First-principles data

crystal  space group  case  method  remark  result
SrSeO₄  I4₁/a  -2.25% equibiaxial strain in (001)  r2SCAN meta-GGA  -  minimum optical phonon frequency ω_min at the Γ point (imaginary modes negative) 98.69 cm^-1; ε∞ (isotropic average) 2.983; mean long-wavelength refractive index 1.727; signed birefringence (nε − nω) -0.011
InAl3S4  P63mc  -  DFT-LDA  doubtful: it includes the strain energy of another functional's geometry  heat of formation -0.85 eV per atom
MgCN₂  I4̄m2  -  r2SCAN meta-GGA  -  V/N 13.9 Å^3/atom
NbW₂S₄  C2/m  -  DFT (PBEsol)  without LO-TO splitting  ω_max(Γ) 400 cm^-1
SnSTe  P3m1  -  r2SCAN+D3(BJ)  -  calculated E_gap 0.00 eV
LiAg₂Ga₃O₆  C2/m  -  MACE-MPA-0 (machine-learned potential)  -  V/N 12.2 Å^3/atom
Pb9Te2Se  C2/m  -  DFT (PBEsol)  doubtful: it relaxed to a cell whose proportions differ from the given one's by over 8%  calculated E_gap 0.00 eV
Ba₂SrCa  Pmmm  -  DFT (PBEsol)  -  heat of formation 0.02 eV per atom
trigonal Ti₂C  R3̄m  -  DFT (PBEsol)  -  N(E) within ~0.2 eV of EF 0.635 states/eV per atom; average electron speed at the Fermi level 2.952 10⁵ m/s; polarization-averaged intraband plasma energy 3.653 eV; ħω_p,ab 3.960 eV; ωp ∥ c 2.945 eV; mean ρ0 × λ over crystal directions 12.61 10⁻¹⁶ Ω m²
CaHg₂Cd₂S₅  Imm2  -  r2SCAN meta-GGA  -  CBM effective mass 0.16 m_0
BeSeO₄  I4̄  -  TASK  -  CBM effective mass 1.10 m_0
AuCu₂SbS₄  I4̄2m  uniaxial ε_[001] = +2%, ε⊥ = 0  r2SCAN meta-GGA  -  mean NN distance 2.353 Å; shortest Au–neighbor distance in the first coordination shell 2.509 Å; longest Au–neighbour distance in the first coordination sphere 2.509 Å